Calculations on an O atom (bonded to 3 Ga; 2.73 Å from the defect) at an O vacancy (charge +2; the missing O was bonded to 3 Ga; nearest metals Ga at 1.8 Å, Ga at 1.9 Å, Ga at 2.6 Å, Ga at 3.2 Å and Ga at 3.3 Å) in amorphous gallium-zinc oxide (5:1 Ga:Zn) with r²SCAN (remark: such values missed their lab check; a learned potential made the glass; includes a lasting rearrangement of the glass) yield a C_Q (e²qQ/h) of ¹⁷O of 5.49 MHz and a ηQ of 0.33.
Calculations on an O atom (neighbours Ga at 1.83 Å (which has 4 O), Zn at 1.96 Å (4 O), In at 2.13 Å (6 O); 2.18 Å from the defect) at an O vacancy holding one H (charge +1; as H on metal; the missing O was bonded to 1 In, 2 Ga and 1 Zn; nearest metals Ga at 2.0 Å, Zn at 2.1 Å, In at 2.3 Å, Ga at 2.4 Å and Ga at 3.4 Å) in amorphous 2:3:1 indium-gallium-zinc oxide with LAK on r²SCAN geometries (remark: such values missed their lab check; a learned potential made the glass; includes a lasting rearrangement of the glass) yield a C_Q (e²qQ/h) of ¹⁷O of 4.36 MHz and a ηQ of 0.83.
Calculations on an O atom (bonded to 2 Ga and 1 Zn; 2.28 Å from the defect) at an O vacancy with one H 3.1 Å away (charge -1; as H on metal; the missing O was bonded to 3 Ga; the metals nearest to the vacant site are Ga at 1.6 Å, Ga at 2.3 Å, Ga at 2.6 Å, Ga at 3.0 Å and Zn at 3.2 Å) in amorphous 1:4:1 indium-gallium-zinc oxide with HSE06 on r²SCAN geometries (remark: such values missed their lab check; a learned potential made the glass; it may ionize in a larger cell; metals trap two of the electrons, and in HSE06 such forms are almost never as stable as charge +1; includes a lasting rearrangement of the glass) yield a C_Q (e²qQ/h) of ¹⁷O of 5.39 MHz.
With HSE06 on r²SCAN geometries, we obtain for an O atom (bonded to 1 In, 1 Ga and 1 Zn; to 1 In, 1 Ga and 2 Zn without the defect; 2.25 Å from the defect) at an O vacancy (charge +2; the missing O was bonded to 1 In, 1 Ga and 2 Zn; nearest metals Zn at 1.5 Å, Ga at 2.3 Å, In at 2.4 Å, Ga at 3.2 Å and Zn at 3.3 Å) in amorphous InGaZnO4 of low density (5.53 g/cm³) (remark: such values missed their lab check; a learned potential made the glass) a C_Q (e²qQ/h) of ¹⁷O of 4.09 MHz.
Calculations on an O atom (bonded to 3 In and 1 Ga; 3.74 Å from the defect) at interstitial H (charge -1; as H on metal; nearest metals Ga at 1.5 Å, Ga at 1.9 Å, Ga at 2.8 Å, In at 3.0 Å and Ga at 3.1 Å) in amorphous indium-gallium oxide (1:2 In:Ga) with LAK on r²SCAN geometries (remark: such values missed their lab check; a learned potential made the glass; usually not the lowest form at this charge) yield a C_Q (e²qQ/h) of ¹⁷O of 1.24 MHz.
With LAK on r²SCAN geometries, we obtain for an O atom (bonded to 3 Ga at 1.83 to 1.99 Å) in amorphous Ga2O3 (quenched, defect-free, sample ID 7) (remark: such values missed their lab check; a learned potential made the glass) a C_Q (e²qQ/h) of ¹⁷O of 5.71 MHz.
Calculations on an O atom (bonded to 1 Ga and 3 Zn; 3.40 Å from the defect) at an O vacancy holding one H (charge -1; as H on metal; the missing O was bonded to 1 Ga and 3 Zn; nearest metals Ga at 1.7 Å, Zn at 1.8 Å, Zn at 2.3 Å, Zn at 2.6 Å and Zn at 3.1 Å) in amorphous Ga-Zn oxide (Ga:Zn = 1:5) with LAK on r²SCAN geometries (remark: such values missed their lab check; a learned potential made the glass; it may ionize in a larger cell; metals trap two of the electrons, and in HSE06 such forms are almost never as stable as charge +1) yield a C_Q (e²qQ/h) of ¹⁷O of 2.73 MHz.
Calculations on an O atom (bonded to 2 Ga and 1 Zn; to 2 Ga and 2 Zn without the defect; 2.45 Å from the defect) at an O vacancy holding two H (charge +2; as one H on metal and a hydroxyl; the missing O was bonded to 2 Ga and 2 Zn; nearest metals Ga at 1.7 Å, Ga at 2.3 Å, Zn at 2.4 Å, Zn at 2.5 Å and Ga at 3.5 Å) in amorphous Ga-Zn oxide (Ga:Zn = 2:1) with r²SCAN (remark: such values missed their lab check; a learned potential made the glass) yield a C_Q (e²qQ/h) of ¹⁷O of 5.29 MHz and a ηQ of 0.60.
Calculations on an O atom (bonded to 3 In and 1 Ga; 3.54 Å from the defect) at an O vacancy holding one H (charge -1; as H on metal; the missing O was bonded to 3 In and 1 Ga; nearest metals Ga at 1.5 Å, In at 2.4 Å, In at 2.4 Å, In at 2.5 Å and Ga at 3.6 Å) in amorphous In-Ga oxide (In:Ga = 1:1) with HSE06 on r²SCAN geometries (remark: such values missed their lab check; a learned potential made the glass; it may ionize in a larger cell; metals trap two of the electrons, and in HSE06 such forms are almost never as stable as charge +1) yield a C_Q (e²qQ/h) of ¹⁷O of -1.82 MHz.
Calculations on an O atom (bonded to 2 Ga and 2 Zn; 2.96 Å from the defect) at an O vacancy holding one H (charge +1; as H on metal; the missing O was bonded to 2 Ga and 1 Zn; nearest metals Ga at 1.8 Å, Zn at 2.0 Å, Ga at 3.1 Å, Ga at 3.5 Å and Zn at 3.6 Å) in amorphous gallium-zinc oxide (1:1 Ga:Zn) with r²SCAN (remark: such values missed their lab check; a learned potential made the glass) yield a C_Q (e²qQ/h) of ¹⁷O of -4.01 MHz and a ηQ of 0.26.
With HSE06 on r²SCAN geometries, we obtain for an O atom (neighbours Ga at 1.81 Å (which has 4 O), Ga at 1.91 Å (5 O), In at 2.18 Å (7 O); 3.74 Å from the defect) at an O vacancy holding one H (charge -1; as H on metal; the missing O was bonded to 1 In and 2 Ga; nearest metals In at 1.7 Å, Ga at 1.9 Å, Ga at 2.4 Å, In at 3.2 Å and Ga at 3.4 Å) in amorphous In-Ga oxide (In:Ga = 2:1) (remark: such values missed their lab check; a learned potential made the glass; it may ionize in a larger cell; metals trap two of the electrons, and in HSE06 such forms are almost never as stable as charge +1) a C_Q (e²qQ/h) of ¹⁷O of 5.56 MHz and a ηQ of 0.79.
With LAK on r²SCAN geometries, we obtain for an O atom (bonded to 1 In, 1 Ga and 2 Zn; 2.36 Å from the defect) at an O vacancy holding one H (charge -1; as H on metal; the missing O was bonded to 1 In, 1 Ga and 1 Zn; nearest metals Ga at 1.6 Å, Zn at 1.7 Å, In at 2.5 Å, Zn at 3.2 Å and Ga at 3.2 Å) in amorphous 1:2:1 indium-gallium-zinc oxide (remark: such values missed their lab check; a learned potential made the glass; metals trap two of the electrons, and in HSE06 such forms are almost never as stable as charge +1; the sign means little, as η is near 1) a C_Q (e²qQ/h) of ¹⁷O of -1.71 MHz.
Calculations on an O atom (bonded to 1 In and 2 Ga; 2.86 Å from the defect) at an O vacancy holding one H (charge +1; as H on metal; the missing O was bonded to 1 In and 2 Ga; nearest metals Ga at 1.9 Å, Ga at 2.1 Å, In at 2.2 Å, Ga at 3.6 Å and Ga at 3.6 Å) in amorphous indium-gallium oxide (1:5 In:Ga) with HSE06 on r²SCAN geometries (remark: such values missed their lab check; a learned potential made the glass) yield a C_Q (e²qQ/h) of ¹⁷O of 4.82 MHz.
With LAK on r²SCAN geometries, we obtain for an O atom (bonded to 3 In at 2.08 to 2.14 Å) in amorphous In-Zn oxide (In:Zn = 5:1) (defect-free, quenched sample 5) (remark: such values missed their lab check; a learned potential made the glass; the sign means little, as η is near 1) a C_Q (e²qQ/h) of ¹⁷O of 3.94 MHz.
Calculations on an O atom (bonded to 2 In and 1 Ga at 1.91 to 2.41 Å) in amorphous 2:1:3 indium-gallium-zinc oxide (quenched, defect-free, sample ID 5) with LAK on r²SCAN geometries (remark: such values missed their lab check; a learned potential made the glass) yield a C_Q (e²qQ/h) of ¹⁷O of 5.40 MHz.
With LAK on r²SCAN geometries, we obtain for an O atom (bonded to 4 Zn; 3.67 Å from the defect) at an O vacancy (charge 0; the missing O was bonded to 4 Zn; nearest metals Zn at 1.4 Å, Zn at 1.4 Å, Zn at 1.7 Å, Zn at 3.1 Å and Zn at 3.4 Å) in amorphous Ga-Zn oxide (Ga:Zn = 1:2) (remark: such values missed their lab check; a learned potential made the glass) a C_Q (e²qQ/h) of ¹⁷O of 2.27 MHz.